Relaxed structures from a DFT study of an As vacancy near the interface of Al2O3 on As-terminated GaAs(001)

They can include metastable forms and reference structures, such as a clean host or a free molecule. Learned potentials proposed many of the starting structures, and made any amorphous part.

A periodic cell (Al56As55Ga48H4O78, net moment 1 μB), relaxed in r2SCAN:
241
Lattice="11.3358 0 0 0 11.3358 0 -0.0883 -0.3394 31.3893" pbc="T T T"
As 9.6 3.481 0.067
As 3.586 3.551 0.301
As 1.085 6.55 0.285
As 7.507 7.317 0.338
As 0.837 0.415 0.397
H 0.009 5.497 0.503
As 10.282 10.039 0.586
As 4.826 10.162 0.756
As 6.529 0.601 0.944
Ga 8.535 5.286 1.428
Ga 11.121 2.535 1.661
Ga 2.635 5.285 1.738
Ga 5.343 2.701 1.777
Ga -0.006 8.075 1.839
Ga 5.862 8.192 1.908
Ga 2.724 11.03 1.903
Ga 8.533 10.954 2.125
As 7.043 3.978 3.037
As 4.196 6.748 3.068
As 1.235 3.871 3.225
As 9.797 6.679 3.154
As 4.089 1.186 3.298
As 9.894 1.185 3.337
As 1.403 9.499 3.266
As 7.105 9.546 3.502
Ga 5.611 5.342 4.52
Ga 8.379 2.596 4.647
Ga 2.826 8.08 4.628
Ga 2.681 2.557 4.707
Ga 11.151 5.292 4.668
Ga 11.306 10.988 4.651
Ga 5.57 11.082 4.699
Ga 8.515 8.029 4.76
As 4.215 3.95 6.016
As 1.355 6.687 6.013
As 4.165 9.593 6.03
As 1.328 1.082 6.099
As 7.007 1.168 6.097
As 6.984 6.67 6.09
As 9.912 9.553 6.07
As 9.661 3.986 6.219
Ga 2.803 5.338 7.441
Ga 5.595 8.183 7.412
Ga 8.428 10.981 7.422
Ga 11.235 2.544 7.45
Ga -0.017 8.116 7.452
Ga 2.775 10.996 7.482
Ga 5.653 2.651 7.572
Ga 8.096 5.277 7.834
As 9.904 1.024 8.842
As 4.236 1.084 8.844
As 4.279 6.707 8.84
As 1.401 3.886 8.856
As 9.863 6.727 8.853
As 1.417 9.5 8.867
As 7.065 9.543 8.854
Ga 6.043 5.2 9.813
Ga -0.018 5.328 10.225
Ga 5.658 10.992 10.228
Ga 2.865 2.498 10.285
Ga 2.863 8.107 10.299
Ga 8.521 8.152 10.3
Ga 0.016 10.919 10.286
Ga 8.694 2.255 10.512
As 4.427 3.99 11.482
As 1.429 1.036 11.647
As 7.095 6.669 11.623
As 7.06 1.02 11.75
As 9.876 3.972 11.7
As 1.413 6.687 11.68
As 4.262 9.589 11.663
As 9.905 9.559 11.726
Ga 11.297 2.428 13
Ga 5.692 2.604 13.045
Ga 2.927 5.293 13.023
Ga 5.719 8.165 13.003
Ga -0.037 8.069 13.09
Ga 2.86 10.995 13.11
Ga 8.438 5.349 13.211
Ga 8.531 10.95 13.216
As 4.293 1.191 14.432
As 1.44 3.78 14.351
As 1.407 9.487 14.433
As 9.976 1.089 14.528
As 4.329 6.795 14.451
As 9.929 6.72 14.633
As 7.053 9.504 14.576
As 7.058 3.882 14.653
Ga 11.284 5.033 15.839
Ga 2.827 2.486 15.94
Ga 2.868 8.169 15.874
Ga 0.138 10.964 15.885
Ga 5.691 11.13 15.86
Ga 5.513 5.302 15.994
Ga 8.557 2.435 16.062
Ga 8.56 8.212 16.103
As 1.956 6.063 16.971
As 9.603 10.134 17.128
As 3.733 10.199 17.122
As 1.881 0.614 17.36
As 3.723 4.332 17.402
As 7.06 1.019 17.516
As 10.172 3.6 17.453
As 7.067 6.679 17.49
H 5.955 2.101 17.676
H 1.465 6.299 18.384
Al 8.73 5.203 18.566
Al 10.043 9.838 19.404
Al 4.248 10.258 19.48
O 9.746 6.108 19.687
Al 6.401 7.387 19.711
O 10.903 8.327 19.957
O 5.071 8.727 20.003
O 5.316 0.285 20.084
O 8.208 4.315 20.122
O 8.414 10.128 20.113
O 2.239 7.487 20.226
O 2.58 10.308 20.16
Al 7.272 0.118 20.287
O 2.729 1.981 20.262
Al 1.483 0.565 20.415
O 5.481 3.245 20.417
O 5.133 6.253 20.447
Al 1.195 9.071 20.387
O 0.068 10.652 20.403
O 8.256 1.594 20.56
Al 4.446 1.789 20.571
O 0.261 1.958 20.606
O 0.359 4.626 20.618
Al 3.947 7.55 20.7
Al 7.25 3.065 20.804
O 2.846 4.679 20.802
Al 1.551 5.907 20.781
O 7.748 7.739 20.787
Al 1.536 3.263 20.936
Al 9.891 4.753 20.92
Al 9.597 7.417 20.913
Al 4.596 4.694 21.132
Al 9.986 1.655 21.285
Al 7.873 9.228 21.862
O 9.695 3.266 22.067
O 9.608 8.896 22.149
O 7.206 10.912 22.116
O 9.733 6.05 22.169
O 1.07 9.054 22.164
O 1.777 0.614 22.284
O 4.403 1.697 22.344
O 3.767 7.714 22.437
Al 10.936 10.117 22.388
O 10.147 0.397 22.495
O 1.327 6.365 22.502
O 7.01 2.912 22.585
O 1.481 3.44 22.885
O 4.846 4.527 22.853
O 4.149 10.241 22.95
Al 3.41 0.389 23.026
Al 2.074 7.909 23.018
O 6.682 8.516 23.167
Al 4.94 8.804 23.269
Al 5.447 2.614 23.443
Al 8.568 3.061 23.418
Al 1.345 1.795 23.571
Al 1.307 5.057 23.698
Al 7.509 0.219 23.75
Al 9.53 5.934 23.896
O 8.635 1.543 24.227
O 11.206 10.327 24.191
O 6.011 0.938 24.366
O 8.489 4.508 24.372
Al 10.046 0.405 24.537
O 2.743 1.132 24.5
O 8.747 7.39 24.46
O -0.035 1.797 24.609
Al 4.597 5.057 24.592
O 11.096 5.37 24.643
O 2.755 5.606 24.587
O 8.653 10.41 24.563
O 2.059 8.479 24.675
Al 6.737 7.661 24.824
O 4.924 8.235 24.94
O 4.952 3.32 24.952
O 6.281 5.929 25.025
Al 9.111 8.885 25.349
Al 0.777 9.515 25.405
Al 7.496 4.888 25.845
Al 3.485 9.001 25.812
Al 5.608 0.369 26.003
O 4.248 10.595 25.951
Al 2.85 0.546 26.191
O 7.565 8.515 26.272
O 10.722 8.748 26.297
Al -0.024 1.988 26.391
Al 2.724 6.033 26.382
O 1.907 10.347 26.4
O 10.299 0.515 26.505
O 4.14 5.038 26.488
Al 10.815 5.12 26.479
O 8.984 5.625 26.615
Al 4.724 3.386 26.733
O 4.451 1.517 26.844
O 1.7 1.871 26.826
O 6.982 0.062 26.939
O 10.607 3.469 26.954
O 6.548 3.833 26.971
O 1.126 5.616 26.964
O 3.162 7.682 26.973
Al 7.699 8.401 28.002
Al 11.105 8.688 28.117
Al 10.318 0.32 28.28
O 3.75 3.154 28.437
Al 8.825 5.658 28.396
O 7.41 6.736 28.507
Al 1.713 2.363 28.575
O 9.396 8.606 28.629
Al 6.93 0.135 28.657
O 11.189 1.779 28.732
Al 6.804 3.572 28.748
O 10.54 5.514 28.681
O 1.031 7.622 28.685
O 0.183 10.345 28.672
Al 4.432 1.397 28.756
Al 2.95 7.711 28.769
O 8.476 4.02 28.882
Al 1.035 5.742 28.908
O 5.127 -0.24 29.002
O 6.224 1.93 29.002
O 8.792 0.018 29.12
O 2.647 0.892 29.081
Al 10.529 3.541 29.093
O 2.898 5.9 29.081
O 1.053 3.9 29.153
O 7.097 9.538 29.233
O 4.829 7.794 29.301
O 5.65 4.858 29.411
O 2.926 9.432 29.387
Al 1.733 10.75 29.577
Al 3.888 4.492 29.652
Al 6.091 6.571 29.759
Al 4.74 9.55 29.755
Al 8.787 9.734 29.971
H 6.848 0.403 30.88

A periodic cell (Al56As55Ga48H4O78, net moment 1 μB), relaxed in r2SCAN:
241
Lattice="11.3358 0 0 0 11.3358 0 -0.0883 -0.3394 31.3893" pbc="T T T"
As 9.634 3.443 0.066
As 3.646 3.505 0.284
As 1.135 6.506 0.295
As 7.542 7.278 0.331
As 0.871 0.369 0.397
H 0.072 5.442 0.519
As 10.32 9.986 0.572
As 4.862 10.11 0.763
As 6.577 0.537 0.962
Ga 8.575 5.247 1.424
Ga 11.163 2.483 1.647
Ga 2.707 5.237 1.73
Ga 5.397 2.653 1.771
Ga 0.034 8.031 1.839
Ga 5.901 8.136 1.911
Ga 2.762 10.989 1.902
Ga 8.576 10.865 2.139
As 7.078 3.947 3.036
As 4.254 6.693 3.093
As 1.316 3.815 3.193
As 9.833 6.64 3.152
As 4.139 1.137 3.293
As 9.935 1.122 3.314
As 1.448 9.451 3.264
As 7.146 9.452 3.528
Ga 8.423 2.542 4.603
Ga 5.669 5.297 4.568
Ga 11.257 5.264 4.597
Ga 2.877 8.04 4.632
Ga 0.008 10.934 4.643
Ga 2.747 2.516 4.71
Ga 5.61 11.014 4.688
Ga 8.536 7.92 4.823
As 1.394 6.66 6.013
As 1.404 1.011 6.07
As 7.046 1.116 6.051
As 4.266 3.908 6.059
As 9.836 3.895 6.08
As 4.235 9.518 6.052
As 9.935 9.509 6.061
As 7.078 6.492 6.23
Ga 11.29 2.438 7.409
Ga 0.004 8.092 7.45
Ga 5.702 8.128 7.443
Ga 8.495 10.989 7.406
Ga 2.793 5.27 7.45
Ga 2.823 10.946 7.48
Ga 5.732 2.566 7.572
Ga 8.411 4.951 7.836
As 4.228 1.087 8.844
As 9.829 1.125 8.841
As 4.177 6.785 8.831
As 7.061 9.602 8.85
As 1.341 3.891 8.856
As 9.877 6.707 8.851
As 1.355 9.559 8.865
Ga 8.328 2.897 9.828
Ga 2.775 2.479 10.235
Ga 8.501 8.181 10.226
Ga 11.294 5.354 10.296
Ga 2.783 8.213 10.323
Ga 11.251 11.003 10.257
Ga 5.679 11.083 10.272
Ga 5.417 5.585 10.491
As 7.142 1.274 11.528
As 1.365 1.056 11.646
As 9.771 3.966 11.613
As 4.189 3.919 11.687
As 1.384 6.747 11.707
As 7.107 6.789 11.716
As 9.848 9.592 11.696
As 4.245 9.656 11.661
Ga 11.194 2.479 12.936
Ga 5.724 2.574 13.043
Ga 11.242 8.127 13.089
Ga 5.666 8.274 13.068
Ga 2.82 11.037 13.107
Ga 8.471 11.106 13.075
Ga 8.454 5.331 13.209
Ga 2.781 5.354 13.158
As 4.259 1.226 14.428
As 1.315 3.794 14.379
As 1.37 9.528 14.431
As 9.929 1.13 14.498
As 4.291 6.846 14.481
As 7.047 9.635 14.541
As 9.885 6.763 14.632
As 7.02 3.919 14.652
Ga 5.65 -0.157 15.868
Ga 2.781 2.527 15.929
Ga 11.21 5.071 15.872
Ga 2.819 8.214 15.892
Ga 0.097 11.014 15.866
Ga 8.517 2.463 16.05
Ga 5.484 5.341 16.007
Ga 8.527 8.286 16.074
As 1.903 6.099 16.974
As 3.699 10.235 17.125
As 9.58 10.181 17.132
As 1.846 0.65 17.356
As 3.676 4.368 17.395
As 7.027 1.057 17.52
As 10.12 3.613 17.468
As 7.054 6.722 17.48
H 5.929 2.144 17.693
H 1.421 6.332 18.391
Al 8.699 5.225 18.574
Al 10.034 9.852 19.402
Al 4.238 10.27 19.48
O 9.738 6.118 19.684
Al 6.393 7.403 19.708
O 10.894 8.338 19.948
O 5.059 8.738 19.998
O 5.311 0.292 20.088
O 8.186 4.341 20.137
O 8.404 10.138 20.111
O 2.232 7.494 20.226
O 2.569 10.317 20.159
Al 7.265 0.129 20.292
O 2.726 1.987 20.265
Al 1.477 0.572 20.418
O 5.476 3.253 20.422
O 5.129 6.262 20.444
Al 1.186 9.077 20.384
O 0.06 10.66 20.407
O 8.252 1.604 20.561
Al 4.443 1.798 20.576
O 0.258 1.965 20.608
O 0.355 4.633 20.617
Al 3.94 7.558 20.697
Al 7.245 3.075 20.811
O 2.845 4.684 20.805
Al 1.549 5.912 20.783
O 7.741 7.749 20.784
Al 1.534 3.269 20.938
Al 9.885 4.762 20.916
Al 9.592 7.426 20.91
Al 4.595 4.705 21.138
Al 9.983 1.662 21.286
Al 7.87 9.235 21.861
O 9.691 3.273 22.064
O 9.605 8.904 22.145
O 7.206 10.919 22.119
O 9.736 6.059 22.167
O 1.065 9.056 22.162
O 1.776 0.616 22.286
O 4.403 1.698 22.347
O 3.765 7.718 22.434
Al 10.934 10.123 22.387
O 10.144 0.404 22.498
O 1.329 6.367 22.505
O 7.01 2.911 22.592
O 1.483 3.441 22.886
O 4.85 4.537 22.856
O 4.153 10.241 22.945
Al 3.41 0.387 23.024
Al 2.072 7.914 23.015
O 6.684 8.519 23.168
Al 4.941 8.803 23.269
Al 8.57 3.064 23.42
Al 5.452 2.603 23.45
Al 1.35 1.796 23.575
Al 1.315 5.057 23.699
Al 7.516 0.222 23.753
Al 9.538 5.936 23.893
O 8.64 1.548 24.233
O 11.209 10.329 24.191
O 6.017 0.935 24.372
O 8.497 4.511 24.373
Al 10.051 0.407 24.541
O 2.748 1.127 24.501
O 8.755 7.39 24.46
O -0.029 1.797 24.616
Al 4.605 5.056 24.595
O 11.103 5.368 24.641
O 2.761 5.601 24.592
O 8.658 10.411 24.565
O 2.062 8.479 24.673
Al 6.742 7.66 24.824
O 4.926 8.229 24.938
O 4.953 3.317 24.953
O 6.291 5.928 25.031
Al 9.118 8.885 25.349
Al 0.781 9.515 25.404
Al 7.508 4.889 25.849
Al 3.487 8.995 25.814
Al 5.62 0.359 26.008
O 4.258 10.587 25.952
Al 2.863 0.541 26.191
O 7.572 8.512 26.271
O 10.732 8.743 26.296
Al -0.014 1.979 26.4
Al 2.732 6.024 26.385
O 1.918 10.341 26.399
O 10.308 0.506 26.507
O 4.151 5.032 26.491
Al 10.826 5.111 26.472
O 9.002 5.619 26.621
Al 4.735 3.379 26.733
O 4.467 1.507 26.846
O 1.715 1.865 26.824
O 6.993 0.048 26.944
O 10.619 3.463 26.959
O 6.562 3.824 26.968
O 1.133 5.608 26.968
O 3.168 7.674 26.973
Al 7.712 8.387 27.999
Al 11.12 8.672 28.117
Al 10.333 0.304 28.28
O 3.763 3.142 28.432
Al 8.844 5.646 28.404
O 7.424 6.721 28.5
Al 1.732 2.351 28.573
O 9.409 8.588 28.625
Al 6.946 0.124 28.663
O 11.205 1.765 28.724
Al 6.821 3.558 28.744
O 10.555 5.5 28.702
O 1.045 7.609 28.693
O 0.2 10.33 28.669
Al 4.449 1.386 28.762
Al 2.968 7.696 28.771
O 8.492 4.007 28.884
Al 1.05 5.728 28.914
O 5.146 -0.251 29.016
O 6.244 1.917 29.003
O 8.809 -0.003 29.123
O 2.663 0.877 29.074
Al 10.546 3.529 29.093
O 2.915 5.885 29.079
O 1.071 3.884 29.154
O 7.11 9.518 29.236
O 4.848 7.774 29.299
O 5.668 4.844 29.402
O 2.95 9.417 29.386
Al 3.909 4.477 29.647
Al 1.754 10.731 29.569
Al 6.111 6.553 29.756
Al 4.767 9.531 29.757
Al 8.803 9.711 29.972
H 6.911 0.324 30.899

A periodic cell (Al56As55Ga48H4O78, charge -2, net moment 1 μB), relaxed in r2SCAN:
241
Lattice="11.3358 0 0 0 11.3358 0 -0.0883 -0.3394 31.3893" pbc="T T T"
As 9.589 3.501 0.059
As 3.614 3.556 0.271
As 1.092 6.559 0.27
As 7.508 7.339 0.321
As 0.841 0.435 0.393
H 0.023 5.503 0.5
As 10.292 10.053 0.57
As 4.823 10.179 0.749
As 6.531 0.618 0.925
Ga 8.536 5.309 1.441
Ga 11.109 2.557 1.663
Ga 2.67 5.296 1.715
Ga 5.348 2.706 1.789
Ga 0.005 8.091 1.834
Ga 5.862 8.204 1.906
Ga 2.721 11.047 1.913
Ga 8.54 10.976 2.105
As 7.04 3.994 3.04
As 9.807 6.708 3.144
As 4.208 6.755 3.073
As 1.264 3.881 3.171
As 4.086 1.194 3.307
As 9.888 1.198 3.335
As 1.406 9.509 3.27
As 7.107 9.578 3.473
Ga 5.617 5.343 4.562
Ga 11.221 5.317 4.615
Ga 2.658 2.57 4.71
Ga 8.366 2.603 4.666
Ga 2.835 8.092 4.652
Ga 11.297 10.999 4.672
Ga 5.571 11.075 4.721
Ga 8.509 8.079 4.75
As 4.154 3.968 6.018
As 1.36 6.704 6.026
As 1.327 1.081 6.113
As 6.978 1.173 6.115
As 9.787 3.986 6.115
As 6.996 6.729 6.074
As 4.18 9.577 6.066
As 9.898 9.58 6.092
Ga 11.235 2.525 7.505
Ga 2.816 5.391 7.522
Ga 5.553 8.124 7.52
Ga 0.002 8.158 7.478
Ga 2.756 10.973 7.515
Ga 8.419 11.008 7.488
Ga 5.491 2.569 7.565
Ga 8.401 5.408 7.623
As 4.154 1.049 8.904
As 9.827 1.097 8.922
As 1.392 3.89 8.89
Ga 6.961 3.941 8.931
As 9.914 6.805 8.904
As 1.396 9.522 8.915
As 7.044 9.541 8.892
As 4.357 6.585 8.976
Ga 11.295 5.311 10.283
Ga 2.884 8.059 10.281
Ga 11.282 10.942 10.317
Ga 5.645 10.997 10.289
Ga 2.85 2.532 10.393
Ga 8.428 2.501 10.425
Ga 8.417 8.091 10.39
As 4.424 4.055 11.498
As 6.96 6.528 11.575
As 1.39 1.02 11.687
As 1.407 6.68 11.715
As 9.854 9.542 11.748
As 4.248 9.554 11.697
As 7.046 1.037 11.796
As 9.858 3.959 11.762
Ga 11.266 2.426 13.036
Ga 5.608 2.604 13.049
Ga 2.898 5.216 13.044
Ga 5.753 8.1 12.992
Ga 11.27 8.058 13.104
Ga 2.844 10.971 13.131
Ga 8.401 5.395 13.201
Ga 8.481 10.947 13.234
As 1.394 3.763 14.424
As 4.263 1.171 14.484
As 4.29 6.777 14.467
As 1.377 9.475 14.465
As 9.934 1.084 14.559
As 7.015 9.488 14.604
As 7.028 3.873 14.661
As 9.912 6.709 14.675
Ga 11.246 5.019 15.894
Ga 2.837 8.137 15.892
Ga 0.103 10.961 15.901
Ga 5.653 11.094 15.894
Ga 2.802 2.471 15.985
Ga 5.478 5.278 15.99
Ga 8.516 2.444 16.078
Ga 8.535 8.207 16.104
As 1.938 6.024 17.037
As 9.571 10.129 17.145
As 3.687 10.171 17.156
As 1.842 0.593 17.412
As 3.72 4.307 17.447
As 10.113 3.594 17.513
As 7.03 6.687 17.503
As 7.035 0.991 17.558
H 5.926 2.061 17.765
H 1.443 6.223 18.469
Al 8.691 5.23 18.579
Al 10.043 9.847 19.401
Al 4.237 10.273 19.488
O 9.728 6.134 19.693
Al 6.401 7.405 19.714
O 10.908 8.341 19.978
O 5.077 8.754 20.035
O 5.287 0.304 20.095
O 8.422 10.152 20.132
Al 7.269 0.152 20.215
O 8.173 4.364 20.163
O 2.243 7.526 20.242
O 2.579 10.33 20.196
O 2.717 2.016 20.268
Al 1.472 0.592 20.372
O 5.469 3.263 20.426
Al 1.197 9.097 20.398
O 0.057 10.669 20.419
O 5.128 6.275 20.461
O 8.251 1.624 20.561
Al 4.431 1.809 20.565
O 0.249 1.983 20.602
O 0.344 4.65 20.626
Al 3.949 7.575 20.71
Al 7.235 3.086 20.809
O 2.831 4.706 20.806
Al 1.537 5.938 20.75
O 7.742 7.767 20.799
Al 1.523 3.289 20.932
Al 9.876 4.777 20.915
Al 9.588 7.44 20.921
Al 4.582 4.715 21.123
Al 9.975 1.682 21.276
Al 7.872 9.276 21.842
O 9.69 3.289 22.07
O 7.191 10.949 22.101
O 9.73 6.073 22.175
O 9.602 8.925 22.16
O 1.065 9.08 22.177
O 1.756 0.641 22.275
O 4.387 1.716 22.343
O 3.767 7.736 22.448
Al 10.932 10.149 22.374
O 10.135 0.429 22.498
O 1.321 6.389 22.489
O 6.998 2.93 22.592
O 4.833 4.547 22.847
O 1.469 3.464 22.886
Al 3.383 0.411 23.012
Al 2.069 7.928 23.012
O 4.121 10.262 22.994
O 6.679 8.554 23.169
Al 4.937 8.832 23.269
Al 5.433 2.63 23.439
Al 8.559 3.084 23.413
Al 1.328 1.818 23.561
Al 7.497 0.248 23.731
Al 1.297 5.084 23.686
Al 9.527 5.957 23.896
O 8.623 1.571 24.229
O 11.194 10.353 24.187
O 6.004 0.962 24.367
O 8.484 4.531 24.368
Al 10.033 0.432 24.525
O 2.727 1.155 24.494
O 8.741 7.412 24.459
O -0.048 1.821 24.607
Al 4.588 5.08 24.58
O 11.092 5.399 24.645
O 2.745 5.628 24.581
O 8.641 10.441 24.556
O 2.047 8.491 24.674
Al 6.734 7.689 24.815
O 4.935 3.343 24.946
O 4.921 8.259 24.941
O 6.277 5.954 25.014
Al 9.106 8.915 25.332
Al 0.769 9.536 25.392
Al 7.49 4.915 25.837
Al 3.477 9.027 25.803
Al 5.603 0.393 26.002
O 4.243 10.618 25.962
Al 2.844 0.571 26.184
O 7.561 8.547 26.262
O 10.715 8.772 26.288
Al -0.036 2.01 26.387
Al 2.718 6.059 26.375
O 1.901 10.369 26.383
O 10.287 0.538 26.503
O 4.14 5.069 26.477
Al 10.812 5.147 26.485
O 8.977 5.651 26.607
Al 4.715 3.413 26.726
O 4.445 1.543 26.837
O 1.69 1.894 26.82
O 6.976 0.089 26.941
O 10.598 3.493 26.945
O 6.542 3.857 26.958
O 1.126 5.639 26.964
O 3.155 7.708 26.965
Al 7.695 8.433 27.99
Al 11.1 8.715 28.11
Al 10.31 0.342 28.278
O 3.745 3.186 28.417
Al 8.818 5.689 28.388
O 7.401 6.767 28.487
Al 1.701 2.386 28.569
O 9.389 8.632 28.619
Al 6.923 0.159 28.66
O 11.181 1.803 28.724
Al 6.798 3.601 28.738
O 10.535 5.544 28.662
O 1.026 7.65 28.676
O 0.182 10.371 28.66
Al 4.424 1.428 28.755
Al 2.948 7.737 28.76
O 8.468 4.052 28.869
Al 1.031 5.77 28.918
O 5.118 -0.211 28.997
O 6.218 1.96 28.989
O 8.786 0.037 29.117
O 2.64 0.917 29.066
Al 10.52 3.564 29.102
O 1.044 3.923 29.145
O 2.898 5.925 29.07
O 7.089 9.564 29.221
O 4.823 7.822 29.287
O 5.648 4.891 29.387
O 2.92 9.459 29.375
Al 3.89 4.516 29.642
Al 1.727 10.775 29.581
Al 6.089 6.602 29.75
Al 4.733 9.578 29.753
Al 8.777 9.751 29.976
H 6.824 0.441 30.854

A periodic cell (Al56As55Ga48H4O78, charge -3), relaxed in r2SCAN:
241
Lattice="11.3358 0 0 0 11.3358 0 -0.0883 -0.3394 31.3893" pbc="T T T"
As 9.631 3.473 0.051
As 3.675 3.523 0.245
As 1.118 6.527 0.245
As 7.561 7.348 0.296
As 0.899 0.431 0.381
H 0.052 5.477 0.498
As 10.359 10.041 0.54
As 4.878 10.199 0.738
As 6.602 0.623 0.901
Ga 8.569 5.286 1.441
Ga 11.182 2.554 1.66
Ga 2.728 5.286 1.683
Ga 5.412 2.7 1.796
Ga 0.061 8.088 1.814
Ga 5.914 8.229 1.897
Ga 2.793 11.07 1.925
Ga 8.612 10.962 2.088
As 7.083 3.991 3.048
As 4.254 6.771 3.023
As 9.863 6.692 3.107
As 1.373 3.86 3.151
As 1.469 9.507 3.246
As 4.169 1.201 3.328
As 9.966 1.182 3.303
As 7.163 9.596 3.464
Ga 5.567 5.314 4.553
Ga 11.307 5.3 4.551
Ga 2.904 8.107 4.639
Ga 8.39 2.506 4.659
Ga 8.556 8.066 4.708
Ga 0.043 10.999 4.663
Ga 2.817 2.646 4.772
Ga 5.716 11.15 4.792
As 9.893 3.932 5.992
As 1.407 6.703 5.99
As 7.033 6.703 6.001
As 9.96 9.549 6.045
As 1.436 1.081 6.09
As 4.394 3.874 6.144
As 4.247 9.608 6.055
As 6.982 1.302 6.247
Ga 8.4 5.24 7.426
Ga 2.849 5.278 7.377
Ga 8.45 11.021 7.351
Ga 11.277 2.475 7.451
Ga 0.026 8.127 7.451
Ga 5.651 8.148 7.451
Ga 2.912 11.072 7.573
As 4.42 1.257 8.759
As 9.877 6.711 8.808
As 9.909 0.982 8.863
As 1.4 3.874 8.854
As 4.163 6.76 8.855
As 1.425 9.555 8.861
As 7.065 9.583 8.853
Ga 7.104 3.913 8.955
Ga 8.372 2.328 10.205
Ga 2.842 2.383 10.226
Ga 5.537 5.242 10.187
Ga 11.254 5.262 10.235
Ga 8.449 8.104 10.246
Ga 5.575 11.034 10.218
Ga 2.775 8.133 10.298
Ga 11.3 10.897 10.267
As 9.774 3.859 11.644
As 1.367 1.001 11.667
As 4.155 3.903 11.708
As 1.341 6.661 11.694
As 7.012 6.665 11.669
As 9.836 9.509 11.719
As 4.219 9.57 11.677
As 7.053 0.972 11.764
Ga 11.203 2.41 12.973
Ga 5.654 8.157 13.04
Ga 5.659 2.524 13.054
Ga 2.736 5.252 13.149
Ga 11.226 8.038 13.088
Ga 2.807 10.963 13.111
Ga 8.41 5.274 13.164
Ga 8.447 10.912 13.206
As 1.291 3.72 14.45
As 9.911 1.05 14.537
As 4.235 1.149 14.481
As 4.241 6.763 14.492
As 1.347 9.455 14.458
As 9.861 6.665 14.646
As 6.992 9.474 14.624
As 7.003 3.845 14.669
Ga 11.174 4.99 15.916
Ga 2.789 8.128 15.91
Ga 0.078 10.945 15.89
Ga 5.619 11.075 15.9
Ga 2.763 2.453 15.974
Ga 5.441 5.253 15.997
Ga 8.502 2.4 16.071
Ga 8.499 8.163 16.096
As 1.881 6.007 17.041
As 9.557 10.08 17.139
As 3.657 10.155 17.168
As 1.814 0.576 17.416
As 3.67 4.288 17.443
As 10.064 3.563 17.538
As 7.004 6.656 17.512
As 7.018 0.96 17.56
H 5.916 2.036 17.768
H 1.403 6.202 18.478
Al 8.663 5.212 18.6
Al 10.038 9.83 19.399
Al 4.228 10.263 19.495
O 9.717 6.119 19.697
Al 6.393 7.393 19.719
O 10.903 8.325 19.981
O 5.07 8.744 20.036
O 5.281 0.293 20.1
O 8.419 10.143 20.133
Al 7.266 0.142 20.218
O 8.155 4.365 20.193
O 2.237 7.511 20.244
O 2.573 10.318 20.205
O 2.712 2.003 20.276
Al 1.466 0.58 20.38
O 5.464 3.252 20.432
Al 1.19 9.084 20.403
O 0.052 10.655 20.417
O 5.119 6.265 20.464
O 8.246 1.617 20.562
Al 4.427 1.799 20.573
O 0.246 1.972 20.609
O 0.339 4.639 20.636
Al 3.942 7.565 20.714
Al 7.228 3.074 20.825
O 2.827 4.692 20.814
Al 1.534 5.924 20.763
O 7.738 7.758 20.797
Al 1.519 3.277 20.947
Al 9.87 4.767 20.927
Al 9.583 7.427 20.926
Al 4.578 4.705 21.133
Al 9.971 1.67 21.283
Al 7.869 9.266 21.845
O 9.688 3.276 22.076
O 7.194 10.942 22.104
O 9.732 6.065 22.183
O 9.598 8.914 22.159
O 1.059 9.065 22.181
O 1.752 0.634 22.284
O 4.388 1.706 22.349
Al 10.927 10.138 22.384
O 10.132 0.417 22.499
O 1.322 6.376 22.499
O 3.763 7.729 22.45
O 6.999 2.912 22.605
O 1.468 3.454 22.899
O 4.838 4.547 22.851
Al 3.382 0.4 23.015
Al 2.066 7.917 23.021
O 4.128 10.255 22.973
O 6.678 8.546 23.165
Al 4.936 8.824 23.27
Al 8.562 3.074 23.426
Al 5.439 2.601 23.456
Al 1.331 1.808 23.582
Al 7.508 0.237 23.736
Al 1.301 5.076 23.706
Al 9.535 5.95 23.91
O 8.629 1.56 24.238
O 11.198 10.343 24.192
O 6.012 0.949 24.372
O 8.486 4.525 24.37
O 2.738 1.143 24.498
O 8.746 7.41 24.456
Al 10.04 0.422 24.551
O -0.043 1.806 24.626
Al 4.596 5.073 24.585
O 2.754 5.624 24.587
O 8.648 10.428 24.558
O 11.098 5.398 24.657
O 2.051 8.488 24.676
Al 6.738 7.685 24.817
O 4.938 3.332 24.947
O 4.924 8.255 24.94
O 6.286 5.951 25.012
Al 9.113 8.905 25.342
Al 0.774 9.53 25.402
Al 7.498 4.915 25.843
Al 3.48 9.027 25.811
Al 5.619 0.385 26.016
O 4.26 10.612 25.96
Al 2.862 0.57 26.195
O 7.563 8.544 26.257
O 10.723 8.761 26.291
Al -0.032 1.996 26.422
Al 2.736 6.049 26.389
O 1.92 10.364 26.376
O 10.293 0.512 26.504
O 4.161 5.064 26.473
Al 10.822 5.148 26.515
O 8.981 5.656 26.603
Al 4.728 3.405 26.73
O 4.462 1.537 26.838
O 1.709 1.899 26.807
O 7 0.086 26.944
O 10.59 3.487 26.934
O 6.555 3.848 26.953
O 1.146 5.625 26.964
O 3.171 7.702 26.963
Al 7.7 8.426 27.988
Al 11.109 8.699 28.124
Al 10.323 0.312 28.285
O 3.749 3.184 28.405
Al 8.827 5.694 28.39
O 7.401 6.758 28.466
Al 1.736 2.387 28.558
O 10.552 5.547 28.625
O 9.394 8.613 28.613
O 0.205 10.355 28.65
Al 6.943 0.152 28.669
O 11.198 1.789 28.676
Al 6.814 3.6 28.738
O 1.047 7.641 28.673
Al 4.443 1.427 28.771
Al 2.971 7.73 28.762
O 8.481 4.056 28.865
Al 1.049 5.763 28.936
O 5.136 -0.214 28.986
O 2.659 0.904 29.038
O 6.235 1.96 28.98
O 8.803 0.006 29.121
Al 10.53 3.547 29.105
O 1.05 3.911 29.132
O 2.92 5.914 29.053
O 7.09 9.552 29.213
O 4.839 7.813 29.284
O 5.666 4.89 29.376
O 2.948 9.452 29.362
Al 3.913 4.509 29.644
Al 1.753 10.764 29.581
Al 6.108 6.6 29.754
Al 4.763 9.573 29.752
Al 8.776 9.714 30.001
H 6.885 0.441 30.822
